Simulation summary

| formula | case | theory | remark | result |
|---|---|---|---|---|
| dissociation of adsorbed CH<sub>3</sub>NCHC(CH<sub>2</sub>)OH into adsorbed CH<sub>3</sub>NCHC(CH<sub>2</sub>)O and H on Ni/Si-terminated NiSi(010) (b < a < c setting) | - | harmonic transition-state theory on RPBE//rev-vdW-DF2 | - | log10(k<sub>1</sub>/s⁻¹), forward step, T = 200 °C 10.9; log10(k<sub>1</sub>/s⁻¹), forward step, T = 300 °C 11.3; log10(k<sub>1</sub>/s⁻¹), forward step, T = 400 °C 11.6; common logarithm of the rate constant of the back reaction in s⁻¹ per site, at 300 °C and unit coverages 3.4; log10 of the reactive sticking probability at 300 °C 0.0 |
| elementary step cyclo-CH(O)CHCHCHCH* → (Cp)* + O* over Pt(111) | - | harmonic transition-state theory on r2SCAN+rVV10//rev-vdW-DF2 | the same calculation in rev-vdW-DF2 missed its lab check on barriers | log10(k<sub>1</sub>/s⁻¹), forward step, T = 200 °C 2.3; log10(k<sub>1</sub>/s⁻¹), forward step, T = 300 °C 4.3; log10(k<sub>1</sub>/s⁻¹), forward step, T = 400 °C 5.7; common logarithm of the rate constant of the back reaction in s⁻¹ per site, at 300 °C and unit coverages 1.0 |
| the reaction cyclo[C(CH2)CHCCHCH]* → cyclo[C(CH2)CCCHCH]* + H* on Al-terminated D023-ZrAl3(110) | - | harmonic transition-state theory on r2SCAN+rVV10//rev-vdW-DF2 | the same calculation in rev-vdW-DF2 missed its lab check on barriers | log10(k<sub>1</sub>/s⁻¹), forward step, T = 200 °C 4.9; log10(k<sub>1</sub>/s⁻¹), forward step, T = 300 °C 6.3; log10(k<sub>1</sub>/s⁻¹), forward step, T = 400 °C 7.4; common logarithm of the rate constant of the back reaction in s⁻¹ per site, at 300 °C and unit coverages 4.4 |
| dissociation of adsorbed HCOOH into adsorbed COOH and H on PF<sub>3</sub>-precovered Ru(0001) (2.9 PF<sub>3</sub> per nm²) | 1.02 nm² cell | harmonic transition-state theory on rev-vdW-DF2 | this method missed its lab check on clean surfaces' barriers | log10(k<sub>1</sub>/s⁻¹), forward step, T = 200 °C 9.8; log10(k<sub>1</sub>/s⁻¹), forward step, T = 300 °C 10.2; log10(k<sub>1</sub>/s⁻¹), forward step, T = 400 °C 10.5; common logarithm of the rate constant of the back reaction in s⁻¹ per site, at 300 °C and unit coverages 4.4 |
| the reaction Rh(acac)(cod)* → Rh(CH3C(O)CHC(CH2)O)(cod)* + H* on Rh(111) precovered with 7.6 O per nm² | 1.57 nm² cell, acac: acetylacetonate, cod: 1,5-cyclooctadiene | harmonic transition-state theory on r2SCAN+rVV10//rev-vdW-DF2 | the same calculation in rev-vdW-DF2 missed its lab check on clean surfaces' barriers; the layer rearranges into a higher form than its reference, and a lower one may exist; the layer has a lower arrangement that the search missed; the search may have missed a lower arrangement of the layer; the slab's lower magnetic state isn't used; may be too fast, as any rise to the separated fragments isn't counted | log10(k<sub>1</sub>/s⁻¹), forward step, T = 200 °C 7.2; log10(k<sub>1</sub>/s⁻¹), forward step, T = 300 °C 7.9; log10(k<sub>1</sub>/s⁻¹), forward step, T = 400 °C 8.5 |
| reaction Ni(tmeda)* → Ni(CH3N(CH2)CH2CH2N(CH3)CH3)* + H* on Al-terminated NiAl(100) | tmeda: tetramethylethylenediamine | harmonic transition-state theory on r2SCAN+rVV10//rev-vdW-DF2 | the same calculation in rev-vdW-DF2 missed its lab check on barriers; the barrier may be too low, as DFT didn't follow the whole path | log10(k<sub>1</sub>/s⁻¹), forward step, T = 200 °C 2.0; log10(k<sub>1</sub>/s⁻¹), forward step, T = 300 °C 3.9; log10(k<sub>1</sub>/s⁻¹), forward step, T = 400 °C 5.2; common logarithm of the rate constant of the back reaction in s⁻¹ per site, at 300 °C and unit coverages -4.5 |
| reaction Al(N(CH3)2)(dmap)* → Al(dmap)* + N(CH3)2* on Al-terminated Ni2Al3(10-11) | dmap: 1-dimethylamino-2-propoxide | harmonic transition-state theory on optB88-vdW//rev-vdW-DF2 | the same calculation in rev-vdW-DF2 missed its lab check on barriers | log10(k<sub>1</sub>/s⁻¹), forward step, T = 200 °C 2.4; log10(k<sub>1</sub>/s⁻¹), forward step, T = 300 °C 4.4; log10(k<sub>1</sub>/s⁻¹), forward step, T = 400 °C 5.7; common logarithm of the rate constant of the back reaction in s⁻¹ per site, at 300 °C and unit coverages 4.6 |
| the reaction MoOCl4* + H* → MoOCl3* + HCl* on Si-terminated Mo3Si(110) precovered with 14.8 H per nm² | 1.35 nm² cell | harmonic transition-state theory on RPBE//rev-vdW-DF2 | the layer rearranges into a higher form than its reference, and a lower one may exist; it may split as it lands; the barrier may be too high, as the path starts above the reactants' lowest state; the barrier may be too low, as DFT didn't follow the whole path; may be too fast, as any rise to the separated fragments isn't counted | log10 of the forward rate constant in s⁻¹ at 200 °C, per site at unit coverages -3.5; log10 of the forward rate constant in s⁻¹ at 300 °C, per site at unit coverages -0.5; log10 of the forward rate constant in s⁻¹ at 400 °C, per site at unit coverages 1.7 |
| the reaction Ti(HN(CH3)2)CpN* → TiCpN* + HN(CH3)2* on N/Ti-terminated TiN(100) | - | harmonic transition-state theory on optB88-vdW//rev-vdW-DF2 | the same calculation in rev-vdW-DF2 missed its lab check on barriers | log10(k<sub>1</sub>/s⁻¹), forward step, T = 200 °C 1.8; log10(k<sub>1</sub>/s⁻¹), forward step, T = 300 °C 3.7; log10(k<sub>1</sub>/s⁻¹), forward step, T = 400 °C 5.1 |
| the reaction SiH4* → SiH3* + H* on Si-terminated CoSi2(111) precovered with 2.7 (Cp) per nm² | 1.49 nm² cell | harmonic transition-state theory on optB88-vdW//rev-vdW-DF2 | the same calculation in rev-vdW-DF2 missed its lab check on clean surfaces' barriers; the barrier may be too high, as the path starts above the reactants' lowest state; the layer rearranges into a higher form than its reference, and a lower one may exist; the search may have missed a lower arrangement of the layer; the saddle is mainly another motion than the bond's breaking | log10(k<sub>1</sub>/s⁻¹), forward step, T = 200 °C 6.9; log10(k<sub>1</sub>/s⁻¹), forward step, T = 300 °C 7.6; log10(k<sub>1</sub>/s⁻¹), forward step, T = 400 °C 8.2; common logarithm of the rate constant of the back reaction in s⁻¹ per site, at 300 °C and unit coverages 3.7; log10(reaction probability per collision from the gas) at 300 °C, site blocking by the layer ignored -3.6 |
| reaction SiCl4* → SiCl3* + Cl* on Si-terminated IrSi(011) (axes b < a < c) precovered with 7.6 Cl per nm² | 1.57 nm² cell | harmonic transition-state theory on optB88-vdW//rev-vdW-DF2 | the same calculation in rev-vdW-DF2 missed its lab check on clean surfaces' barriers; the barrier may be too high, as the path starts above the reactants' lowest state; the layer rearranges into a higher form than its reference, and a lower one may exist; may be too fast, as any rise to the separated fragments isn't counted | log10(k<sub>1</sub>/s⁻¹), forward step, T = 200 °C -15.7; log10(k<sub>1</sub>/s⁻¹), forward step, T = 300 °C -10.9; log10(k<sub>1</sub>/s⁻¹), forward step, T = 400 °C -7.5; log10(reaction probability per collision from the gas) at 300 °C, site blocking by the layer ignored -22.8 |
| surface step Ti(CH<sub>3</sub>)Cl<sub>3</sub>* → TiCl<sub>3</sub>* + CH<sub>3</sub>* on Si-terminated C54-TiSi<sub>2</sub>(111) with a preadsorbed Cl coverage of 10.3 nm⁻² | 1.36 nm² cell | harmonic transition-state theory on r2SCAN+rVV10//rev-vdW-DF2 | the same calculation in rev-vdW-DF2 missed its lab check on clean surfaces' barriers; the surface itself rearranges; the layer rearranges into a lower form than its reference; it may split as it lands; the layer has a lower arrangement that the search missed; counts from the reactant's rearranged layer; may include a further rebuilding of the surface; may be too fast, as any rise to the separated fragments isn't counted | log10(k<sub>1</sub>/s⁻¹), forward step, T = 200 °C -1.0; log10(k<sub>1</sub>/s⁻¹), forward step, T = 300 °C 1.3; log10(k<sub>1</sub>/s⁻¹), forward step, T = 400 °C 2.8 |